Computed values

Task: estimate the DFT (r2SCAN) result for AlCu₃Ca₂Ge₄ (space group C222).
Answer: r2SCAN resistivity of a square wire of width 8 nm at 300 K 35.7 μΩ-cm

Task: estimate the DFT (r2SCAN) result for Zr₅N₂ (space group C2/m).
Answer: r2SCAN resistivity of a square wire of width 8 nm at 300 K 158.3 μΩ-cm

Task: estimate the DFT (r2SCAN) result for Lu3SeS2 (space group P-3m1).
Answer: r2SCAN resistivity of a square wire of width 8 nm at 300 K 64.2 μΩ-cm

Q: What does DFT (r2SCAN) give for BiSc₂Se (space group P6̄m2)?
A: The r2SCAN resistivity of a square wire of width 8 nm at 300 K is 59.1 μΩ-cm.

Q: What does DFT (r2SCAN) give for AlTi₃C (space group P4/mbm)?
A: The r2SCAN resistivity of a square wire of width 8 nm at 300 K is 56.6 μΩ-cm.

Task: estimate the DFT (r2SCAN) result for HfZr3C4 (space group Pm-3m).
Answer: r2SCAN resistivity of a square wire of width 8 nm at 300 K 45.1 μΩ-cm

Q: What does DFT (r2SCAN) give for HfSc₅N₄ (space group C2/m)?
A: The r2SCAN resistivity of a square wire of width 8 nm at 300 K is 47.9 μΩ-cm.

Task: estimate the DFT (r2SCAN) result for Al₅Ag₃ (space group Cm).
Answer: r2SCAN resistivity of a square wire of width 8 nm at 300 K 18.5 μΩ-cm